DFT results

CN adsorbed on Hf/N-terminated HfN(100) was studied in rev-vdW-DF2 (remark: this method missed its lab check; the program warned about an electronic state), where its E_f [CH₄(g)/NH₃(g)/H₂(g) reference] equals 1.37 eV. Within RPBE//rev-vdW-DF2, MeCp adsorbed on Ir(211) (remark: the same calculation in rev-vdW-DF2 missed its lab check) is found to have an E_form using CH₄ gas and H₂ gas as references of 5.60 eV. one excess H2O in molecular or dissociated (2 OH) form in a-InGaZnO₄ with its density lowered to 5.53 g/cm³ (at a site beside a void where it rests at charge 0 as two hydroxyls, with O bonded to Ga at 1.97 Å, In at 2.15 Å, and O bonded to Ga at 1.93 Å, In at 2.16 Å, Fermi level at the conduction band minimum, against water vapour) was studied in HISS (remark: a learned potential made the glass; not checked against measurements, and a related check on crystals missed; without dispersion; one site in one model), where its formation energy in charge state 0 equals -0.77 eV. Within rev-vdW-DF2, CHC(C)C adsorbed on Ru(10-15) (remark: this method missed its lab check) is found to have an E_form using CH₄ gas and H₂ gas as references of 5.12 eV. CCHCHCHC* on Pt(111) was studied in rev-vdW-DF2 (remark: this method missed its lab check), where its E_form using CH₄ gas and H₂ gas as references equals 4.95 eV. cyclo[CH(SiI2)CHCHCHCH] adsorbed on Si-terminated C49-TiSi2(021) (axes a < c < b) was studied in r2SCAN+rVV10//rev-vdW-DF2 (remark: the same calculation in rev-vdW-DF2 missed its lab check; some starts fell apart, so it may be short-lived), where its energy of formation from HI(g), SiH₄(g), CH₄(g) and H₂(g) equals 3.66 eV. CH₂C(O)CHCCH* on Mo(110) was studied in RPBE//rev-vdW-DF2 (remark: the same calculation in rev-vdW-DF2 missed its lab check), where its E_f [CH₄(g)/H₂O(g)/H₂(g) reference] equals 5.06 eV. Cp adsorbed on Rh(111) was studied in r2SCAN+rVV10//rev-vdW-DF2 (remark: the same calculation in rev-vdW-DF2 missed its lab check; the slab's lower magnetic state isn't used), where its E_form using CH₄ gas and H₂ gas as references equals 4.01 eV. cyclo[CH₂CH₂CHCHCH] adsorbate on the Ru/Si-terminated (110) facet of RuSi (CsCl type) was studied in r2SCAN+rVV10//rev-vdW-DF2 (remark: the same calculation in rev-vdW-DF2 missed its lab check), where its E_form using CH₄ gas and H₂ gas as references equals 4.99 eV. Within optB88-vdW//rev-vdW-DF2, Al(C2H5)2 adsorbed on Al-terminated θ-CuAl2(001) (remark: the same calculation in rev-vdW-DF2 missed its lab check) is found to have an energy of formation from Al(s), CH₄(g) and H₂(g) of 2.03 eV. H_i near the a-HfO₂/1L-WSe₂ interface (0.3 Å into the monolayer WSe2 from interface 1, bonded to 1 O at charge +1, bonded to 1 Hf at charge -1, Fermi level at the VBM of monolayer WSe2, against H2 molecules) was studied in HSE06+D3(BJ) (remark: one site in one model; not checked against measurements), where its defect formation energy in charge state 0 equals 1.74 eV. Within HSE06, one added water molecule (whole or as two hydroxyls) in amorphous Ga-Zn oxide (Ga:Zn = 1:5) (at a site beside a void where it rests at charge 0 as two hydroxyls, with O bonded to Ga at 1.83 Å, Zn at 1.89 Å, and O bonded to Zn at 1.97 Å, Zn at 2.07 Å, Fermi level at the conduction band minimum, against water vapour) (remark: a learned potential made the glass; not checked against measurements, and a related check on crystals missed; without dispersion; one site in one model; includes a lasting rearrangement of the glass) is found to have a formation energy in charge state 0 of -0.73 eV. Cl_O in a-Ga₂O₃ (site average, E_F at the conduction-band edge, referenced to ½Cl₂ and ½O₂) was studied in r2SCAN (remark: a learned potential made the glass; not checked against measurements), where its formation energy in charge state +1 equals 3.26 eV and its formation energy in charge state -1 equals 3.65 eV. Within RPBE//rev-vdW-DF2, Ti(CH₃)Cl on the N/Ti-terminated (100) surface of TiN (remark: the same calculation in rev-vdW-DF2 missed its lab check) is found to have a formation energy relative to Ti(s), CH₄(g), HCl(g) and H₂(g) of -0.44 eV. Al(C₂H₅)(acetylacetonate) adsorbed on Al/Co-terminated CoAl(110) (acac: acetylacetonate) was studied in optB88-vdW//rev-vdW-DF2 (remark: the same calculation in rev-vdW-DF2 missed its lab check; the program warned about an electronic state), where its formation energy relative to Al(s), CH₄(g), H₂O(g) and H₂(g) equals 2.47 eV. SiClN(C(CH3)(NCH(CH3)2))(CH(CH3)2) adsorbed on Si-terminated NiSi2(111) was studied in RPBE//rev-vdW-DF2 (remark: the same calculation in rev-vdW-DF2 missed its lab check), where its E_f vs. CH₄(g), NH₃(g), SiH₄(g), HCl(g) and H₂(g) equals 8.18 eV.